Simulation summary

At the r2SCAN+rVV10 level, a (010)-oriented freestanding β-Ga$_{2}$O$_{3}$ (C2/m) film 3 cation layers thick (indices based on a 12.2 × 3.0 × 5.8 Å unit cell, bare surfaces) (remark: not checked against measurements; the film left that phase as it relaxed, and what it became depends on the search) shows a surface excess stress per side of the slab, parallel to the 5.81 Å cell axis (negative if compressive) of 1.24 N/m, an excess stress per surface transverse to the 5.81 Å cell edge (positive values tensile) of 2.77 N/m and a per-face excess shear stress magnitude along the 5.81 Å cell vector of 0.69 N/m.